Computed values

Calculations on Sr4GeSeI2 [P2/m] with DFT-PBEsol yield a shear modulus (Hill average) of 15.90 GPa, a Young's modulus (Hill average) of 39.38 GPa, a Poisson's ratio (Hill average) of 0.239, a longitudinal speed of sound in a polycrystal of 3.216 km/s, a transverse speed of sound in a polycrystal of 1.884 km/s and an elastic Debye temperature of 190.1 K.

With PET-MAD-S 1.6 (machine-learned potential), we obtain for TiIrP [P-62m] an elastic constant C44 of 79.36 GPa, a Poisson's ratio (Hill average) of 0.300, a longitudinal speed of sound in a polycrystal of 5.468 km/s, a transverse speed of sound in a polycrystal of 2.920 km/s and an elastic Debye temperature of 403.3 K.

With PET-OMat-S (machine-learned potential), we obtain for InLiS₂ [P3m1] a bulk modulus of 46 GPa.

Calculations on Zn₂Mg₃S₂SeTe₂ [Cm] with DFT-HSE06 yield a calculated band gap of 2.30 eV.

Calculations on Mg₂BN₂I [C2/c] with SCAN+rVV10 yield a hole mass (harmonic mean over directions) of 1.320 m_e.

Calculations on Ga₂W [R3̄m] with DFT-HSE06 yield a formation energy of 0.60 eV/atom.

With DFT (LDA), we obtain for Fe2CoMn3 [P2/m] (remark: not the ground state; doubtful) a density of states within about 0.2 eV of the Fermi level of 1.405 states/eV per atom.

With PBEsol on HSE06 bands with spin–orbit coupling, we obtain for AlGa₃N₄ [Amm2] (uniaxial strain ∥ [001]: +1.5%) an electron mobility at 300 K (mean over directions) of 1624 cm²/(V s), an electron mobility at 300 K (along the stress) of 1595 cm²/(V s), an electron mobility at 300 K (across the stress, on average) of 1639 cm²/(V s), a hole mobility at 300 K (mean over directions) of 103.8 cm²/(V s), a hole mobility at 300 K (along the stress) of 76.93 cm²/(V s) and a hole mobility at 300 K (across the stress, on average) of 117.2 cm²/(V s). In the lab, Al0.25Ga0.75N (alloy, amorphous) shows an electron mobility of 63.1 cm²/(V s) (film, 4.6e+10 carriers per cm³, Hall mobility, undoped, pulsed laser deposited).

Calculations on Ti₂Hf₂N₃ [Imm2] with DFT-r2SCAN yield a phonon-limited resistivity at 300 K of 37.8 μΩ cm.

Calculations on HgZn₂AsI₃ [Pm] (+1.6% isotropic strain within the (010) plane) with DFT-PBEsol yield an energy relative to the unstrained cell of 1.785 meV/atom and a mean in-plane stress, positive in tension of 0.519 GPa.

With DFT-HSE06, we obtain for Mo₂TaHf [Fm3̄m] a density of states within about 0.2 eV of the Fermi level of 1.014 states/eV per atom and a mean Fermi velocity of 6.063 10⁵ m/s.

Calculations on YZnP [P-6m2] with DFT-HSE06 yield a lowest optical phonon at the zone centre (negative if imaginary) of 40.03 cm⁻¹.